With one-shot HSE06 on r2SCAN+rVV10 orbitals and geometries, we obtain for the 4-cation-layer free-standing (001) slab of α-PbO2-structured GeO2 (Pbcn) (4.3 x 5.3 x 4.8 Å reference cell for hkl, uncovered surfaces) (remark: not checked against measurements) an E_rel of the parent bulk (ref. bulk rutile, P42/mnm) of 115 meV per cation.
With LDA on r2SCAN+rVV10 geometries, we obtain for an unsupported (100) thin film of brookite-phase TiO2 with 2 cation layers (9.2 x 5.4 x 5.1 Å reference cell for hkl, uncovered surfaces) (remark: not checked against measurements; these methods wrongly put other TiO2 phases below rutile) an E_rel of the parent bulk (ref. bulk rutile, P42/mnm) of -31.7 meV per cation.
Calculations on the 4-cation-layer free-standing (001) slab of α-PbO2-structured SnO2 (Pbcn) (4.7 x 5.7 x 5.2 Å reference cell for hkl, uncovered surfaces) with r2SCAN on r2SCAN+rVV10 geometries (remark: not checked against measurements) yield an E_rel of the parent bulk (ref. bulk rutile, P42/mnm) of 50.4 meV per cation.